NH-bridged silicon dimer terminated by HO (left) and OCH3 (right) at a strain of −1% by Quantum ESPRESSO (PBE, equivalent core) => N 1s shift -0.50 eV, Si 2p shift of the right atom 1.65 eV
threefold vacancy beside two Sc in HfO2, 4 nm on 4.5 nm of SiO2 by HSE06 hybrid DFT => binding energy 1.69 eV